Computed values

formula  space group  system  theory  result
Sc3SnO  P4/mbm  -  r2SCAN+rVV10  calculated band-gap energy 0.00 eV
PtNi7Si8  P-1, triclinic  -  r2SCAN+rVV10  crystallographic density Dx 7.04 g/cc; decomposition energy (negative if stable) 6 meV/atom; cohesive energy Ec 5.45 eV atom⁻¹; density of states at the Fermi level 0.26 per eV per atom
Sc15Bi16AcO48  R3, rhombohedral  -  r2SCANh  formation energy per atom -2.51 eV atom⁻¹
Cu5Ca  P6/mmm, hexagonal  -  r2SCAN meta-GGA  formation energy per atom -0.12 eV atom⁻¹
HgGa4As4S  R3m  -  r2SCAN+rVV10  formation energy per atom -0.41 eV atom⁻¹
RbV3O8  P21/m  -  r2SCAN meta-GGA  formation energy per atom -2.53 eV atom⁻¹
Pd3SrLi9  C2/m, monoclinic  (010)-oriented surface  r2SCAN+rVV10  E_surf 0.61 J m⁻²
ScSb24As7S48  Cm  -  r2SCAN+D4  net magnetic moment μ 0.00 Bohr magnetons per atom
lithium copper vanadate  Imma, orthorhombic  -  r2SCAN, with faces that a learned potential relaxed and DFT didn't  5 nm particle formation energy from slabs optimized with a machine learning potential rather than DFT -1.958 eV atom⁻¹
SnTi3O8  P2, monoclinic  -  derived from HSE06, and from the study of doping limits (r2SCAN, against HSE06's band edges)  energy span from the hole-doping limit to the electron-doping limit 2.17 eV
tetratin triphosphide  R-3m, rhombohedral  (10-17)-oriented surface  r2SCAN meta-GGA  vacuum work function 4.16 eV
CuIn3P2S2  P-4m2  -  r2SCAN meta-GGA  formation energy per atom -0.50 eV atom⁻¹
Zn2MgSe2S  Cmc21, orthorhombic  -  r2SCAN+rVV10  formation energy per atom -1.08 eV atom⁻¹
W7FeY16O48  P1, triclinic  -  r2SCAN0  calculated band-gap energy 3.93 eV
Heusler GaZrNi2  Fm-3m, cubic  -  r2SCAN meta-GGA  net magnetic moment μ 0.00 Bohr magnetons per atom
Al2Co  Fm-3m, cubic  (111)-oriented surface, no spin  r2SCAN meta-GGA  E_surf 1.57 J m⁻²